{"formula": "Sr2CO4", "sg": "Pnma", "xc": "HSE06 hybrid DFT", "calculated band-gap energy [eV]": 7.2}
{"formula": "NaTiW3Si8N16", "sg": "P-6m2", "xc": "r2SCAN meta-GGA", "volume per atom [Å3/atom]": 11}
{"formula": "CsBaAu3", "sg": "Cmcm", "xc": "DFT (PBEsol)", "bulk modulus B [GPa]": 21}
{"formula": "pyrochlore yttrium zirconate", "xc": "DD-r2SCANH with spin-orbit coupling", "lowest direct band-to-band transition energy minus band gap in DD-r2SCANH [eV]": 0.02}
{"formula": "Mo2Sn30Ge15Si15Bi2", "sg": "P1", "xc": "r2SCAN meta-GGA", "volume per atom [Å3/atom]": 28}
{"formula": "PtGeO3", "sg": "Pnma", "case": "NM calculation", "xc": "r2SCAN+U", "E_form [eV atom⁻¹]": -1.1}
{"formula": "lanthanum indate (LaInO3)", "sg": "R-3", "case": "(02-21) facet", "xc": "r2SCAN meta-GGA", "remark": "may be polar", "γ_surf [J m-2]": 0.8}
{"formula": "CeRh2As", "sg": "Pnma", "xc": "r2SCAN meta-GGA", "E_form [eV atom⁻¹]": -0.9}
{"formula": "Sc3Zr6GaGe7Te", "sg": "Pmmn", "xc": "r2SCAN+rVV10", "E_form [eV atom⁻¹]": -0.9}
{"formula": "ZrSn3O8", "sg": "P2_12_12", "xc": "r2SCAN meta-GGA", "formation energy with respect to competing phases [meV per atom]": 38}
{"formula": "Zn3BeAlAsS4", "sg": "P1", "xc": "r2SCAN with spin-orbit coupling", "overall single-axis fraction of the VBM spin texture (r2SCAN) [%]": 90, "CB-edge spin splitting Δc from r2SCAN [meV]": 0.000, "CBM k-linear spin-splitting strength (r2SCAN+SOC) [eV Å]": 0.03, "Rashba character of the spin texture around the conduction band minimum in r²SCAN [%]": 0.00, "valence-band-edge valley splitting calculated with r²SCAN [meV]": 0.000}
{"formula": "YPdSb", "sg": "Pnma", "xc": "r2SCAN+rVV10", "density [g/cm^3]": 8.04, "formation energy with respect to competing phases [meV per atom]": 69, "cohesion energy [eV atom⁻¹]": 5.03, "electronic density of states at the Fermi level N(EF) [per eV per atom]": 0.07}